First-principles data

cadmium telluride in F-43m, biaxial tension, εxx = εyy, σzz = 0, z ⊥ (111)
functional: r²SCAN
remark: past the first instability in r2SCAN; on a coarse k-mesh that may miss the band edges
energy gap Eg at the strain of maximum r2SCAN stress: 0.85 eV

Ga-Zn-O in the amorphous phase (Ga:Zn at. ratio 2:1), O atom (bonded to 3 Ga and 1 Zn; 3.75 Å from the defect) at interstitial H (charge -1; as a hydroxyl; nearest metals Ga at 2.5 Å, Zn at 2.5 Å, Zn at 2.5 Å, Zn at 2.6 Å and Ga at 2.7 Å)
functional: HSE06 on r2SCAN geometries
remark: such values missed their lab check; a learned potential made the glass; metals trap two of the electrons; includes a lasting rearrangement of the glass
¹⁷O quadrupolar coupling constant C_Q: -2.52 MHz

freestanding (111)-oriented HfO2 thin film 5 cation layers thick, cut from the ferroelectric orthorhombic Pca2_1 phase, P ∥ c, 4 × (O → 2 F) per face, 45 Å² cell
functional: one-shot HSE06 on r2SCAN+rVV10 orbitals and geometries
remark: not checked against measurements; includes the effect of the field from its faces' net charge
area-normalized excess energy ΔE/2A (average of both faces, relative to the crystal and free HF and H2O at 0 K): -0.971 J m-2
energy measured from bulk monoclinic (P21/c) and reservoirs of free HF and H2O at 0 K: -200.5 meV per cation

rs-ZnO with 12.5% Ga and 6.25% charge-compensating vacancies on the cation sites, σ = 0, single SQS configuration, Zn39Ga6O48
functional: r2SCAN+rVV10
lattice parameter a: 4.239 angstrom

reaction Ru(acac)3* → Ru(CH3C(O)CC(CH3)O)(acac)2* + H* on Al-terminated RuAl(100) precovered with 22.3 Ru per nm², 1.61 nm² cell, acac: acetylacetonate
functional: rev-vdW-DF2
remark: this method missed its lab check on clean surfaces' barriers; the search may have missed a lower arrangement of the layer; it binds differently on the clean surface
transition-state energy relative to that on the clean surface, both referenced to the gas phase: -4.73 eV

β-gallium oxide, point defect Na_Ga, Ga site with 6 O ligands, mean bond length 2.00 Å, net spin moment 0 μB when the charge is 0 and 1 μB when it is -1
functional: HSE06
remark: a lower electronic state was found; one vibration describes it poorly; the host also self-traps holes; such barriers missed their lab check, and real ones can be far lower
Eb,p (classical, CC diagram, q = -1 before capture): 0.61 eV

gaseous PO2(OH), name: hydroxodioxophosphorus
functional: binary-encounter-Bethe (BEB) theory on G0W0 levels//ωB97X-D3(BJ)
remark: not checked against measurements
Maxwellian EII rate coefficient at kT_e = 2 eV: 4.4e-17 m³/s
Maxwellian EII rate coefficient at kT_e = 3 eV: 5.8e-16 m³/s
Maxwellian EII rate coefficient at kT_e = 5 eV: 5.5e-15 m³/s
Maxwellian EII rate coefficient at kT_e = 10 eV: 3.7e-14 m³/s

wurtzite AlN in P63mc, Be on Al's site next to Sc on Al's site, charge 0, spin 1/2, about C1 symmetry, nucleus: Al with 4 N at 1.86 to 1.89 Å, 1.89 Å from the atom with the most spin
functional: HSE06
²⁷Al quadrupolar coupling constant: 4.26 MHz
η: 0.30
spin-up minus spin-down electron count in the atom's Voronoi cell: -0.001 electrons
Ns↑ − Ns↓ in the atom's PAW sphere: -0.003 electrons
p-orbital spin population in the atom's PAW sphere: -0.005 electrons
integrated d spin density inside the atomic PAW sphere: 0.004 electrons